{"formula": "monoclinic Sn4S5TeSe2", "sg": "Cm", "xc": "DFT (PBEsol)", "remark": "doubtful: it includes the strain energy of another functional's geometry", "ΔH_mix relative to Sn4S5Se3 (R3m) and Sn4S5Te3 (R3m) [meV/atom]": 3.785}